{"formula": "C16H4Cl4N4", "sg": "No. 2", "case": "at 2 GPa", "xc": "r2SCAN+D3(BJ)", "electron effective mass [m_e]": 1.58}
{"formula": "lithium tantalum oxide (Li7TaO6)", "sg": "No. 146", "case": "-0.5% (10-10) biaxial strain", "xc": "GLLB-SC", "remark": "doubtful", "electron effective mass [m_e]": 3.78}
{"formula": "Al3Se2S", "sg": "No. 156", "xc": "HSE06+D3(BJ)", "electron effective mass [m_e]": 0.46}
{"formula": "K2GeI6", "sg": "No. 87", "xc": "DFT-PBEsol", "electron effective mass [m_e]": 0.18}
{"formula": "CTe2", "sg": "No. 62", "xc": "rev-vdW-DF2", "electron effective mass [m_e]": 0.95}
{"formula": "C16H12N8O2", "sg": "No. 2", "xc": "HSE06+D3", "remark": "doubtful", "electron effective mass [m_e]": 5.00}
{"formula": "C10H24P2O4", "sg": "C2/m", "xc": "HSE06+D3(BJ)", "electron effective mass [m_e]": 1.86}
{"formula": "C6H12Se2", "sg": "No. 2", "xc": "DFT-r2SCAN", "electron effective mass [m_e]": 2.82}
{"formula": "NICl6", "sg": "No. 113", "xc": "rev-vdW-DF2", "electron effective mass [m_e]": 1.55}
{"formula": "CdMg3S3Se", "sg": "No. 38", "xc": "LAK", "electron effective mass [m_e]": 0.25}
{"formula": "CS2", "sg": "No. 136", "xc": "DFT (LDA)", "electron effective mass [m_e]": 0.82}
{"formula": "SiGe5N8", "sg": "Pm", "case": "+1.8% shear strain between [001] and [010]", "xc": "DFT (LDA)", "electron effective mass [m_e]": 0.31}
{"formula": "C4H8N3O4As", "sg": "P1", "case": "at 0.5 GPa", "xc": "N12", "remark": "doubtful", "electron effective mass [m_e]": 5.00}
{"formula": "C14H9I", "sg": "No. 62", "xc": "HSE06+D3(BJ)", "electron effective mass [m_e]": 1.94}
{"formula": "Mg2GeO4", "sg": "No. 36", "case": "in the unit cell of Mg2SiO4", "xc": "DFT-PBEsol", "electron effective mass [m_e]": 0.36}
{"formula": "Mg3TeSe2", "sg": "No. 71", "case": "-1% (010) biaxial strain", "xc": "DFT-PBEsol", "electron effective mass [m_e]": 0.26}
{"formula": "C4Br2F6Te", "sg": "No. 15", "case": "in the unit cell of C4Cl2F6Te", "xc": "r2SCAN+D4", "electron effective mass [m_e]": 3.41}
{"formula": "TlPbIBr2", "sg": "No. 36", "case": "in the unit cell of CsPbIBr2", "xc": "DFT-PBEsol", "remark": "doubtful", "electron effective mass [m_e]": 0.43}
{"formula": "copper manganese oxide (CuMnO2)", "sg": "No. 2", "case": "uniaxial strain ε = -2% along [100]", "xc": "DFT-r2SCAN", "electron effective mass [m_e]": 1.03}
{"formula": "magnesium zinc sulfide (Mg2Zn3S5)", "sg": "No. 44", "case": "uniaxial strain ∥ [010]: +1%, transverse dimensions constant", "xc": "DFT-r2SCAN", "electron effective mass [m_e]": 0.23}
{"formula": "C14H24Si2", "sg": "No. 12", "case": "at 1 GPa", "xc": "AK13", "remark": "doubtful", "electron effective mass [m_e]": 4.43}
{"formula": "AgGaP2Se6", "sg": "No. 163", "case": "-0.5% (0001) biaxial strain", "xc": "r2SCAN+D3(BJ)", "electron effective mass [m_e]": 0.22}
{"formula": "KScSiSe2S2", "sg": "No. 4", "xc": "DFT (LDA)", "electron effective mass [m_e]": 1.55}
{"formula": "zirconium molybdenum oxide (ZrMo2O8)", "sg": "No. 12", "case": "uniaxial strain ∥ [001]: +1.6%, transverse dimensions constant", "xc": "r2SCAN+D3(BJ)", "electron effective mass [m_e]": 1.01}